Calculations on a Ca–F defect pair (Ca(Hf)–F(O)) in monoclinic HfO2 (charge 0, spin 1/2, on the O site with 3 Hf at a mean 2.08 Å, about C1 symmetry, nucleus: Ca with 1 F at 2.23 Å and 6 O at 2.25 to 2.38 Å, part of the defect, 2.35 Å from the atom with the most spin) with r²SCAN on HSE06 geometries (remark: this charge is never the stable one) yield a net spin on the atom (in its Voronoi cell) of 0.014 electrons.
Calculations on vanadium (V, which isn't a vacancy) on Si's site next to interstitial C in 4H-SiC (space group P63mc) (4H polytype, charge 0, spin 1/2, on the quasi-cubic site of Si, about Cs symmetry, nucleus: Si with 4 C at 1.84 to 1.90 Å, 3.13 Å from the atom with the most spin, mean of 2 alike) with DD-PBE0 on HSE06 geometries yield a net spin on the atom (in its Voronoi cell) of 0.003 electrons.